r2SCAN+rVV10 run on SiO2(101) (α-cristobalite, 4.9 single silanols/nm²), band of the antisymmetric Hf-Cl stretch of Cl bonded to Hf (one mode per cell) at the reacting site after the step Ge-O-H* + HfCl4 → Ge-O-HfCl3* + HCl (earlier: GeCl4 binds at O-H and loses Cl as HCl, then H2O replaces the grafted group's Cl with OH, releasing HCl (three times)), 1.6 nm² per periodic cell (remark: not checked against measurements; the product may have lower forms; less sure, as it couples to atoms that were held) finished: infrared intensity (per cell, field normal to the surface) = 0.0 km/mol